At the TPSSh level, cubic K3SbO4 (P-43n) ((001) plane strained biaxially by -4.5%, remaining dimensions unchanged) shows a computed smallest direct gap of 4.244 eV.
At the LDA level, monoclinic ordered Hf0.5Zr0.5Se3 (Pm) shows a computed smallest direct gap of 0.534 eV.
At the LDA level, C5H5FIN (P21/m) (at 3 GPa) shows a computed smallest direct gap of 1.825 eV.
According to EV93, rhombohedral SrB2PbO6 (R-3) (+3% isotropic strain within the (0001) plane) has a computed smallest direct gap of 2.784 eV.
At the r2SCAN level, KCaClBr2 (Cmcm) shows a computed smallest direct gap of 5.356 eV.
According to HSE06, monoclinic K2TeBr4I2 (C2/m) has a computed smallest direct gap of 2.792 eV and a mh* (harmonic average over directions) of 1.576 mₑ.
At the HSE06 level, PbGeIn2F10 (C2) shows a computed smallest direct gap of 4.690 eV.
According to WC, Pd2PtCd2O8 (C2/m) has a computed smallest direct gap of 1.135 eV.